Computed values

Crystal	Symmetry	Case	Theory	Result
MgZn5S5Se	Pm	Au at the Zn position (site 3 of 5), substitution level 1/20	r2SCAN	lattice constant a 6.678 Å; lattice constant b 3.909 Å; lattice constant c 9.514 Å; mean distance from the doped site to its 4 nearest neighbours 2.475 Å; change in volume per atom 0.550 %
Ti2Hf2MoC5	R-3m	-	r2SCAN	lattice constant a 3.151 Å; lattice constant c 38.66 Å
Zn2Sn2P3As	C2	Si substituting for P (site 2 of 2), 8.33% Si	r2SCAN	lattice constant a 12.85 Å; lattice constant b 5.688 Å; lattice constant c 5.698 Å; mean distance from the doped site to its 4 nearest neighbours 2.483 Å; change in volume per atom 0.342 %
ordered Ta0.25Nb0.75Co2	P3m1	-	r2SCAN	lattice constant a 4.788 Å; lattice constant c 7.885 Å
NaGeSbO5	C2/c	N at the O position (site 2 of 3), substitution level 1/20	HSE06	lattice constant a 6.786 Å; lattice constant b 8.931 Å; lattice constant c 7.281 Å; mean distance from the doped site to its nearest neighbour 1.828 Å; change in volume per atom 0.647 %
TiSn4S5Se5	Cm	-	r²SCAN+D3(BJ)	lattice constant a 32.13 Å; lattice constant b 3.702 Å; lattice constant c 6.074 Å; density 4.955 g/cm³; mean distance to the nearest neighbour 2.567 Å; β of the conventional cell 90.46 °
Sn3Ge5Se3Te5	Pm	Sb substituting for Sn (site 3 of 3), 1 in 6	r2SCAN	lattice constant a 8.991 Å; lattice constant b 4.185 Å; lattice constant c 12.25 Å; mean distance from the doped site to its 6 nearest neighbours 3.141 Å; change in volume per atom -1.427 %
LaYPd6	P4/mmm	Ca at the Y position, substitution level 1/4	r2SCAN	lattice constant a 4.159 Å; lattice constant c 8.275 Å; mean distance from the doped site to its 12 nearest neighbours 2.923 Å; change in volume per atom 0.068 %
IrCo5Ni	I4mm	Au at the Ir position, substitution level 1/5	r2SCAN	lattice constant a 2.575 Å; lattice constant c 24.25 Å; mean distance from the doped site to its 12 nearest neighbours 2.652 Å; change in volume per atom 0.786 %
CaOF	C2/m	N at the O position, x_N = 12.5%	HSE06	lattice constant a 6.460 Å; lattice constant b 3.916 Å; lattice constant c 6.364 Å; mean distance from the doped site to its nearest neighbour 1.361 Å; change in volume per atom 0.711 %
KTl4Br5	Immm	Cl at the Br position (site 1 of 3), substitution level 1/15	r2SCAN	lattice constant a 4.696 Å; lattice constant b 6.648 Å; lattice constant c 23.57 Å; mean distance from the doped site to its 6 nearest neighbours 3.245 Å; change in volume per atom -0.726 %
Ba2CuO2F2	I4/mmm	-	r2SCAN	lattice constant a 3.913 Å; lattice constant c 14.61 Å; density 6.062 g/cm³; mean distance to the nearest neighbour 2.385 Å; mean distance from Cu to its 4 nearest neighbours 1.956 Å